DFT results

When In4Pd(101) in P4/nbm (8.5 Å thick layer) is calculated with rMS-RPBEl, the theoretical bandgap energy is 0.00 eV. When CdI2 (phase not stated) is measured, the band gap is 3.5 eV. We ran HSE06+D3 on 12H-CdI2 in P-3m1 and found that its theoretical bandgap energy is 3.30 eV. We ran r2SCAN+D3(BJ) on a 2D sheet of Ti2Hf3S5Se5 in Cm (2L) and found that its theoretical bandgap energy is 0.31 eV. We ran hybrid DFT (HSE06) on ZnCaP in C2/m and found that its theoretical bandgap energy is 1.25 eV. When a 2D sheet of CrCu2Se4 in P-42m (number of layers: 1) is calculated with hybrid DFT (HSE06), the theoretical bandgap energy is 1.03 eV. We ran MS-B86bl on SnFe3Hf2(10-10) in P63/mmc (13.1 Å thick layer) and found that its theoretical bandgap energy is 0.00 eV. We ran GW (G₀W₀@r2SCAN) on BiMg4Li4As3 in P-43m and found that its theoretical bandgap energy is 1.46 eV. We ran r2SCAN+rVV10 on a 2D sheet of Sn2SSe3 in R-3m (2L) and found that its theoretical bandgap energy is 0.96 eV.